DFT results

- Fe-doped 2H-MoS2 (P63/mmc) with 4.17% of Mo sites substituted (7.7×10²⁰ cm⁻³), 3D bulk layered phase, charge-neutral ordered dopants, undoped r2SCAN+rVV10 cell, mm2 dopant site, no spin-orbit: LAK on r2SCAN+rVV10 geometries (remark: not checked against measurements; another form is close in energy, and other methods may prefer it) shift on doping of the fourth-lowest level into which the conduction band edge splits (minority spin) 0.276 eV, spectral weight of the fourth-lowest level into which the conduction band edge splits (minority spin) 12 %
- Cl-doped 2H-WS2 (P63/mmc) with 2.08% of S sites substituted (7.7×10²⁰ cm⁻³), bulk layered, fixed cell of the undoped crystal (r2SCAN+rVV10), periodic neutral dopants, 3m site, SOC excluded: LAK on r2SCAN+rVV10 geometries (remark: not checked against measurements; another form is close in energy, and other methods may prefer it; its carriers are neither clearly free nor bound) shift on doping of the fourth-lowest level into which the conduction band edge splits (majority spin) 0.006 eV, spectral weight of the fourth-lowest level into which the conduction band edge splits (majority spin) 25 %